Relaxed structures from a DFT study of Ag on Si's site at the 30° Shockley partial in Si (Fd-3m)

They can include metastable forms and reference structures, such as a clean host or a free molecule. Learned potentials proposed many of the starting structures, and made any amorphous part.

The defect in the dipole's cell (AgSi575, charge +1), relaxed in r2SCAN:
576
Lattice="20.5541 -18.8822 0.9265 19.5229 18.8822 -0.7957 0 0 15.3992" pbc="T T T"
Si 11.983 6.648 -0.262
Si 11.992 9.029 -0.304
Si 27.568 9.824 -0.278
Si 25.387 6.664 -0.191
Si 25.365 9.016 -0.195
Si 14.232 9.808 -0.195
Si 14.257 12.175 -0.173
Si 16.552 3.531 -0.081
Si 23.229 3.527 -0.075
Si 16.5 5.887 -0.146
Si 23.176 5.88 -0.13
Si 18.726 6.666 -0.122
Si 18.707 9.023 -0.137
Si 20.93 9.805 -0.138
Si 20.938 12.162 -0.108
Si 23.158 12.948 -0.138
Si 16.499 12.952 -0.114
Si 23.192 15.305 -0.07
Si 21.022 2.738 -0.045
Si 16.556 15.312 -0.042
Si 18.797 16.105 -0.02
Si 12.38 -0.41 0.143
Si 18.924 -0.4 0.086
Si 14.553 0.39 0.073
Si 21.133 0.384 0.065
Si 23.509 -3.562 0.238
Si 19.051 -2.753 0.188
Si 12.423 -2.778 0.267
Si 25.728 -2.786 0.299
Si 28.083 -6.68 0.437
Si 10.288 -6.033 0.429
Si 10.284 -3.724 0.434
Si 8.048 -6.725 0.547
Si 30.325 -5.894 0.562
Si 30.353 -3.515 0.556
Si 5.875 -2.772 0.666
Si 5.949 -0.392 0.845
Si 32.609 -2.733 0.851
Si 3.784 0.409 0.934
Si 39.53 -0.407 1.052
Si 37.332 0.397 1.097
Si 4.06 2.763 1.16
Si 6.33 3.527 1.246
Si 32.803 -0.385 1.265
Si 6.374 5.89 1.325
Si 33.107 3.605 1.411
Si 33.13 5.944 1.462
Si 8.624 6.639 1.53
Si 30.902 2.854 1.615
Si 28.703 6.7 1.577
Si 28.689 9.044 1.611
Si 10.878 9.817 1.605
Si 9.185 -0.623 1.718
Si 10.95 2.694 1.686
Si 26.562 3.49 1.743
Si 13.136 5.88 1.69
Si 26.515 5.862 1.704
Si 15.357 9.028 1.743
Si 24.253 9.798 1.738
Si 24.352 2.729 1.845
Si 13.174 3.516 1.769
Si 19.843 5.88 1.811
Si 15.368 6.666 1.764
Si 22.06 6.663 1.795
Si 22.038 9.016 1.783
Si 17.589 9.808 1.785
Si 24.253 12.148 1.768
Si 17.606 12.167 1.813
Si 19.835 12.952 1.826
Si 17.681 2.743 1.867
Si 19.898 3.525 1.869
Si 19.885 15.309 1.897
Si 22.11 16.107 1.878
Si 15.6 -0.399 2.046
Si 22.244 -0.414 2.003
Si 28.821 -0.424 1.997
Si 11.247 0.367 2.041
Si 17.806 0.39 2.009
Si 24.436 0.378 1.993
Si 17.953 -16.118 2.079
Si 20.181 -15.322 2.068
Si 20.234 -12.966 2.145
Si 20.169 -3.543 2.126
Si 15.726 -2.754 2.133
Si 22.384 -2.765 2.141
Si 15.818 -12.16 2.193
Si 22.465 -12.184 2.168
Si 15.818 -9.811 2.223
Si 22.48 -9.826 2.202
Si 18.034 -9.029 2.191
Si 18.01 -6.677 2.183
Si 24.7 -6.691 2.241
Si 13.57 -5.907 2.24
Si 20.226 -5.897 2.179
Si 13.527 -3.553 2.193
Si 11.386 -9.069 2.335
Si 24.713 -9.051 2.257
Si 26.932 -5.91 2.331
Si 26.893 -3.549 2.259
Si 9.169 -2.883 2.325
Si 30.875 0.6 2.254
Si 29.2 -9.862 2.422
Si 11.374 -6.729 2.363
Si 29.122 -2.742 2.378
Si 31.46 -6.689 2.509
Si 6.94 -5.954 2.49
Si 6.959 -3.615 2.541
Si 33.704 -5.916 2.676
Si 7.252 0.365 2.696
Si 33.755 -3.551 2.753
Si 36.017 -2.778 2.821
Si 2.711 -0.406 2.849
Si 0.519 0.399 2.895
Si 36.283 -0.421 3.024
Si 34.117 0.382 3.105
Si 7.475 2.704 3.154
Si 34.197 2.762 3.284
Si 32.027 6.719 3.405
Si 9.747 3.429 3.543
Si 29.79 3.713 3.501
Si 9.752 5.82 3.489
Si 29.788 6.023 3.517
Si 11.989 6.641 3.593
Si 25.397 6.658 3.641
Si 11.996 9.019 3.557
Si 25.372 9.014 3.643
Si 27.582 9.811 3.562
Si 14.319 2.738 3.737
Si 27.656 2.757 3.688
Si 16.495 5.883 3.706
Si 23.184 5.879 3.714
Si 18.722 6.664 3.729
Si 18.705 9.022 3.713
Si 14.233 9.807 3.66
Si 20.929 9.806 3.712
Si 14.257 12.175 3.686
Si 20.943 12.164 3.74
Si 16.497 12.95 3.744
Si 23.164 12.953 3.708
Si 21.027 2.739 3.802
Si 16.546 3.525 3.773
Si 23.236 3.525 3.77
Si 16.552 15.309 3.819
Si 23.211 15.31 3.775
Si 18.79 16.104 3.837
Si 18.945 -0.399 3.933
Si 25.519 -0.413 3.942
Si 21.142 0.387 3.92
Si 27.687 0.392 3.866
Si 21.27 -16.117 3.986
Si 16.88 -15.314 4.028
Si 23.513 -15.324 4.018
Si 19.053 -2.752 4.04
Si 14.446 0.388 3.958
Si 16.915 -12.958 4.099
Si 23.572 -12.965 4.096
Si 19.134 -12.173 4.079
Si 19.142 -9.817 4.113
Si 21.366 -9.037 4.123
Si 21.345 -6.682 4.113
Si 16.901 -5.892 4.109
Si 23.571 -5.905 4.149
Si 23.518 -3.55 4.087
Si 16.846 -3.54 4.059
Si 12.417 -2.773 4.124
Si 25.737 -2.759 4.14
Si 12.231 -0.427 4.051
Si 25.815 -12.193 4.167
Si 12.508 -9.832 4.232
Si 25.84 -9.826 4.195
Si 14.712 -9.028 4.157
Si 14.691 -6.679 4.154
Si 28.081 -9.05 4.318
Si 28.091 -6.671 4.279
Si 10.245 -5.914 4.285
Si 10.225 -3.552 4.297
Si 30.351 -3.473 4.342
Si 8.045 -6.724 4.394
Si 30.331 -5.859 4.385
Si 5.915 -2.791 4.508
Si 6.124 -0.429 4.634
Si 32.634 -2.74 4.668
Si 3.913 0.391 4.741
Si 30.937 0.612 4.709
Si 39.498 -0.409 4.943
Si 32.989 -0.405 5.004
Si 37.311 0.398 4.998
Si 4.079 2.754 5
Si 6.343 3.517 5.079
Si 33.136 3.62 5.226
Si 6.383 5.885 5.167
Si 30.936 2.873 5.331
Si 33.142 5.957 5.305
Si 8.629 6.642 5.374
Si 13.127 5.87 5.549
Si 28.692 6.74 5.471
Si 28.687 9.073 5.483
Si 10.873 9.838 5.451
Si 10.922 2.68 5.552
Si 13.159 3.501 5.627
Si 26.537 3.556 5.604
Si 26.5 5.907 5.57
Si 15.362 6.659 5.617
Si 22.064 6.661 5.641
Si 15.356 9.022 5.595
Si 22.039 9.015 5.63
Si 17.589 9.804 5.637
Si 24.253 9.797 5.579
Si 24.249 12.146 5.617
Si 28.998 -0.365 5.686
Si 17.689 2.745 5.716
Si 24.346 2.744 5.704
Si 19.905 3.527 5.719
Si 19.847 5.881 5.659
Si 17.61 12.163 5.665
Si 19.839 12.951 5.676
Si 19.893 15.309 5.744
Si 22.12 16.106 5.722
Si 17.837 0.394 5.845
Si 17.956 -16.115 5.938
Si 20.182 -15.317 5.926
Si 15.638 -0.398 5.86
Si 22.242 -0.405 5.869
Si 24.432 0.391 5.852
Si 20.236 -12.96 5.998
Si 22.465 -12.174 6.021
Si 15.828 -12.15 6.037
Si 18.039 -9.023 6.043
Si 18.013 -6.671 6.037
Si 20.23 -5.892 6.032
Si 13.536 -3.552 6.043
Si 20.175 -3.538 5.978
Si 15.734 -2.752 5.978
Si 22.39 -2.757 5.992
Si 11.091 0.349 5.991
Si 15.824 -9.802 6.073
Si 22.486 -9.815 6.052
Si 24.72 -9.036 6.106
Si 24.714 -6.673 6.087
Si 13.577 -5.904 6.083
Si 26.92 -3.516 6.093
Si 11.389 -9.06 6.16
Si 11.38 -6.725 6.165
Si 26.949 -5.883 6.171
Si 29.155 -2.691 6.174
Si 29.201 -9.857 6.268
Si 31.448 -6.662 6.349
Si 6.935 -5.958 6.343
Si 9.143 -2.872 6.302
Si 6.942 -3.62 6.418
Si 33.694 -5.904 6.529
Si 33.737 -3.537 6.607
Si 7.087 0.394 6.649
Si 35.998 -2.768 6.676
Si 2.769 -0.406 6.655
Si 0.574 0.398 6.718
Si 36.179 -0.404 6.907
Si 9.139 -0.62 6.959
Si 33.988 0.428 6.988
Si 7.446 2.724 7.024
Si 34.168 2.791 7.134
Si 32.034 6.732 7.249
Si 29.843 3.593 7.308
Si 9.744 5.83 7.342
Si 29.828 5.943 7.348
Si 9.731 3.441 7.399
Si 11.981 6.654 7.445
Si 11.988 9.039 7.405
Si 27.567 9.835 7.416
Si 27.666 2.784 7.513
Si 25.378 6.69 7.495
Si 25.361 9.035 7.498
Si 14.231 9.81 7.508
Si 14.254 12.177 7.531
Si 27.833 0.436 7.577
Si 14.334 2.737 7.583
Si 16.554 3.532 7.622
Si 23.232 3.529 7.626
Si 16.502 5.888 7.556
Si 23.177 5.884 7.57
Si 18.728 6.667 7.579
Si 18.709 9.023 7.564
Si 20.932 9.805 7.563
Si 20.94 12.162 7.593
Si 23.16 12.945 7.562
Si 16.497 12.953 7.59
Si 23.193 15.302 7.63
Si 25.638 -0.392 7.741
Si 21.026 2.74 7.658
Si 16.554 15.313 7.662
Si 18.797 16.106 7.683
Si 21.287 -16.116 7.832
Si 12.38 -0.409 7.845
Si 18.938 -0.395 7.803
Si 14.552 0.39 7.778
Si 21.152 0.389 7.792
Si 16.868 -15.31 7.88
Si 23.528 -15.324 7.86
Si 16.914 -12.953 7.949
Si 23.579 -12.964 7.94
Si 19.135 -12.169 7.931
Si 16.847 -3.532 7.913
Si 23.539 -3.534 7.933
Si 19.059 -2.748 7.894
Si 25.822 -12.194 8.012
Si 19.148 -9.812 7.963
Si 25.844 -9.824 8.041
Si 14.712 -9.024 8.007
Si 21.372 -9.029 7.974
Si 14.686 -6.675 8.006
Si 21.358 -6.672 7.962
Si 16.898 -5.885 7.961
Si 23.585 -5.891 7.996
Si 12.423 -2.776 7.967
Si 25.764 -2.741 7.978
Si 12.498 -9.806 8.081
Si 28.09 -6.659 8.125
Si 10.289 -6.03 8.128
Si 10.284 -3.722 8.133
Si 28.083 -9.041 8.164
Si 8.048 -6.718 8.244
Si 30.322 -5.828 8.232
Si 30.33 -3.435 8.183
Si 5.876 -2.774 8.366
Si 32.605 -2.717 8.525
Si 5.948 -0.393 8.546
Si 3.783 0.409 8.638
Si 39.54 -0.408 8.768
Si 37.344 0.399 8.816
Si 32.87 -0.371 8.903
Si 4.061 2.764 8.861
Si 6.33 3.53 8.946
Si 6.375 5.895 9.025
Si 33.129 3.633 9.093
Si 33.144 5.969 9.155
Si 8.624 6.649 9.228
Si 30.909 2.944 9.261
Si 28.703 6.743 9.278
Si 28.69 9.076 9.313
Si 10.866 9.858 9.305
Si 9.183 -0.623 9.416
Si 10.95 2.695 9.385
Si 26.54 3.594 9.42
Si 13.136 5.881 9.391
Si 26.504 5.936 9.405
Si 15.357 9.03 9.444
Si 24.256 9.798 9.442
Si 28.867 -0.346 9.536
Si 13.174 3.517 9.47
Si 19.846 5.88 9.512
Si 15.368 6.668 9.465
Si 22.063 6.664 9.497
Si 22.04 9.017 9.484
Si 17.59 9.809 9.486
Si 24.255 12.147 9.47
Si 17.605 12.169 9.516
Si 19.836 12.952 9.527
Si 17.684 2.744 9.569
Si 24.365 2.75 9.552
Si 19.902 3.526 9.572
Si 19.884 15.309 9.599
Si 22.11 16.104 9.58
Si 15.602 -0.398 9.749
Si 22.331 -0.393 9.716
Si 11.244 0.368 9.741
Si 17.809 0.393 9.715
Si 24.562 0.401 9.691
Si 30.928 0.669 9.726
Si 17.963 -16.114 9.779
Si 20.189 -15.319 9.77
Si 20.239 -12.96 9.846
Si 20.195 -3.527 9.828
Si 15.729 -2.751 9.834
Si 22.419 -2.746 9.843
Si 22.47 -12.176 9.868
Si 15.832 -12.144 9.889
Si 15.829 -9.796 9.921
Si 22.488 -9.815 9.901
Si 18.045 -9.017 9.89
Si 18.023 -6.664 9.883
Si 24.715 -6.671 9.937
Si 13.574 -5.899 9.94
Si 20.242 -5.882 9.879
Si 13.529 -3.547 9.893
Si 26.917 -3.513 9.945
Si 11.392 -9.054 10.035
Si 24.721 -9.036 9.954
Si 26.946 -5.88 10.022
Si 9.169 -2.883 10.025
Si 29.131 -2.663 10.036
Si 29.198 -9.848 10.118
Si 11.377 -6.718 10.064
Si 31.436 -6.629 10.202
Si 6.942 -5.955 10.192
Si 6.96 -3.617 10.242
Si 33.693 -5.899 10.374
Si 33.732 -3.536 10.445
Si 7.252 0.365 10.396
Si 36.002 -2.773 10.521
Si 2.712 -0.408 10.555
Si 0.52 0.398 10.607
Si 36.262 -0.419 10.737
Si 34.082 0.389 10.81
Si 7.476 2.706 10.853
Si 34.193 2.768 10.972
Si 32.044 6.74 11.101
Si 9.746 3.433 11.242
Si 29.815 3.775 11.177
Si 9.752 5.825 11.185
Si 29.804 6.072 11.212
Si 11.99 9.034 11.247
Si 27.661 2.886 11.342
Si 11.986 6.651 11.288
Si 27.583 9.813 11.273
Si 27.862 0.571 11.421
Si 14.319 2.737 11.434
Si 16.496 5.883 11.405
Si 23.186 5.883 11.418
Si 18.722 6.665 11.429
Si 25.398 6.67 11.36
Si 18.707 9.022 11.412
Si 25.372 9.022 11.357
Si 14.229 9.815 11.357
Si 20.931 9.806 11.412
Si 14.248 12.185 11.383
Si 20.945 12.164 11.44
Si 23.167 12.95 11.411
Si 16.491 12.955 11.443
Si 21.034 2.742 11.504
Si 16.546 3.526 11.472
Si 23.242 3.529 11.473
Si 16.541 15.315 11.519
Si 23.213 15.308 11.476
Si 18.782 16.105 11.537
Si 18.967 -0.395 11.628
Si 21.175 0.39 11.612
Si 21.271 -16.116 11.69
Si 16.881 -15.313 11.724
Si 23.515 -15.322 11.719
Si 19.063 -2.747 11.737
Si 12.227 -0.427 11.75
Si 25.693 -0.369 11.683
Si 14.441 0.387 11.655
Si 16.917 -12.955 11.798
Si 23.574 -12.962 11.796
Si 19.137 -12.168 11.779
Si 19.149 -9.809 11.812
Si 21.374 -9.026 11.822
Si 21.361 -6.666 11.812
Si 16.908 -5.886 11.807
Si 23.591 -5.884 11.848
Si 16.853 -3.535 11.758
Si 23.56 -3.52 11.792
Si 12.416 -2.773 11.824
Si 25.816 -12.188 11.867
Si 12.518 -9.815 11.931
Si 25.842 -9.819 11.893
Si 14.721 -9.017 11.856
Si 14.697 -6.67 11.853
Si 25.799 -2.729 11.85
Si 28.081 -9.038 12.016
Si 28.087 -6.653 11.977
Si 10.245 -5.912 11.987
Si 10.225 -3.551 11.998
Si 8.046 -6.723 12.1
Si 30.305 -5.797 12.099
Si 30.313 -3.364 12.073
Si 30.875 0.66 12.115
Si 5.916 -2.792 12.209
Si 6.129 -0.43 12.334
Si 32.618 -2.733 12.374
Si 3.92 0.39 12.441
Si 39.48 -0.408 12.649
Si 32.888 -0.397 12.694
Si 37.282 0.398 12.711
Si 4.08 2.754 12.7
Si 6.344 3.518 12.779
Si 33.127 3.606 12.914
Si 6.383 5.887 12.865
Si 30.92 2.845 12.993
Si 33.135 5.947 13.003
Si 8.629 6.644 13.072
Si 10.87 9.844 13.144
Si 10.922 2.681 13.249
Si 13.127 5.87 13.241
Si 28.702 6.72 13.185
Si 28.69 9.059 13.192
Si 13.158 3.502 13.322
Si 26.553 3.529 13.321
Si 26.509 5.89 13.283
Si 15.361 6.66 13.314
Si 22.064 6.662 13.342
Si 15.355 9.024 13.29
Si 22.039 9.015 13.332
Si 17.588 9.804 13.334
Si 24.254 9.795 13.291
Si 24.25 12.145 13.323
Ag 29.029 -0.364 13.409
Si 17.688 2.745 13.413
Si 24.352 2.744 13.407
Si 19.904 3.527 13.417
Si 19.847 5.881 13.358
Si 17.609 12.164 13.36
Si 19.839 12.951 13.373
Si 19.891 15.309 13.44
Si 22.119 16.106 13.419
Si 17.834 0.393 13.531
Si 24.48 0.392 13.546
Si 17.944 -16.116 13.64
Si 20.175 -15.319 13.627
Si 15.636 -0.399 13.552
Si 22.274 -0.405 13.558
Si 20.231 -12.962 13.698
Si 15.823 -12.157 13.736
Si 22.462 -12.176 13.72
Si 18.038 -9.026 13.742
Si 18.014 -6.672 13.735
Si 20.232 -5.891 13.729
Si 13.535 -3.554 13.742
Si 20.18 -3.537 13.674
Si 15.733 -2.753 13.674
Si 22.399 -2.757 13.688
Si 11.09 0.349 13.69
Si 15.822 -9.807 13.772
Si 22.483 -9.817 13.752
Si 24.718 -9.041 13.807
Si 24.709 -6.678 13.791
Si 13.577 -5.906 13.783
Si 26.927 -3.528 13.824
Si 11.39 -9.065 13.863
Si 11.379 -6.728 13.866
Si 26.945 -5.899 13.883
Si 29.199 -9.854 13.965
Si 31.439 -6.649 14.043
Si 6.936 -5.958 14.047
Si 9.143 -2.872 14.003
Si 29.162 -2.752 14.045
Si 6.942 -3.621 14.12
Si 33.687 -5.899 14.23
Si 33.726 -3.532 14.313
Si 7.09 0.394 14.348
Si 35.985 -2.765 14.378
Si 2.77 -0.406 14.351
Si 0.575 0.397 14.413
Si 36.108 -0.397 14.606
Si 9.141 -0.62 14.661
Si 33.881 0.426 14.705
Si 7.447 2.724 14.723
Si 34.138 2.782 14.84
Si 29.851 3.491 15.028
Si 9.745 5.829 15.039
Si 32.023 6.702 14.952
Si 9.732 3.44 15.097
Si 29.828 5.87 15.054
Si 27.681 2.65 15.199
Si 14.332 2.737 15.28
Si 27.76 0.262 15.432
Si 21.283 -16.117 15.531
Si 25.557 -0.441 15.492
Si 16.847 -15.321 15.581
Si 23.524 -15.327 15.558
Si 23.576 -12.968 15.639
Si 19.125 -12.179 15.63
Si 16.841 -3.538 15.609
Si 16.902 -12.963 15.651
Si 25.819 -12.201 15.711
Si 19.139 -9.822 15.663
Si 25.839 -9.833 15.742
Si 14.704 -9.038 15.707
Si 21.363 -9.042 15.674
Si 14.68 -6.686 15.705
Si 21.343 -6.687 15.662
Si 16.892 -5.893 15.658
Si 23.567 -5.914 15.699
Si 12.489 -9.829 15.781
Si 28.078 -9.059 15.868
